## YMnSiO5 (C2/c), element: Mn
PBEsol+U+V results
average linear-response Hubbard U: 7.08 eV
average intersite interaction V with the ligands from linear-response theory: 1.14 eV
PBEsol+U+V d-orbital weight at the VBM: 12 %

## Tc$_3$VTi$_6$O$_{20}$ (I4$_1$md), element: V
PBEsol+U+V results
average linear-response Hubbard U: 6.94 eV
average intersite interaction V with the ligands from linear-response theory: 1.42 eV
PBEsol+U+V d-orbital weight at the VBM: 28 %

## Fe13Zr2O20 (I-4), element: Fe
PBEsol+U+V results
average linear-response Hubbard U: 6.81 eV
average intersite interaction V with the ligands from linear-response theory: 0.99 eV
PBEsol+U+V d-orbital weight at the VBM: 24 %

## Fe$_9$Mg$_3$O$_{16}$ (I$\bar{4}$2d), element: Fe
PBEsol+U+V results
average linear-response Hubbard U: 5.86 eV
average intersite interaction V with the ligands from linear-response theory: 0.90 eV
PBEsol+U+V d-orbital weight at the VBM: 25 %

## TaTiO$_4$ (I4$_1$/a), element: Ti
PBEsol+U+V results
average linear-response Hubbard U: 5.77 eV
average intersite interaction V with the ligands from linear-response theory: 1.22 eV
PBEsol+U+V d-orbital weight at the VBM: 74 %